amorphous Si3N4 with 4.3 F and 4.3 NH per nm², band of the antisymmetric Si-N stretch of NH bonded to two Si (one mode per cell), cell area 1.2 nm² / DFT (PBEsol) (remark: such values missed their lab check in r2SCAN+rVV10; one small patch, and a learned potential made the glass) / harmonic vibrational frequency: 934 cm⁻¹
AbA/BcB/CaC/AbA/CaC/AbA-stacked 6-layer WSe2, stacking sequence read from the bottom up, capital letters denote anions / r2SCAN+rVV10 / interplanar spacing across the van der Waals gap between layers 1 and 2 from the bottom: 3.276 Å / interplanar spacing across the van der Waals gap between layers 2 and 3 from the bottom: 3.267 Å / interplanar spacing across the van der Waals gap between layers 3 and 4 from the bottom: 3.266 Å / interplanar spacing across the van der Waals gap between layers 4 and 5 from the bottom: 3.267 Å / interplanar spacing across the van der Waals gap between layers 5 and 6 from the bottom: 3.276 Å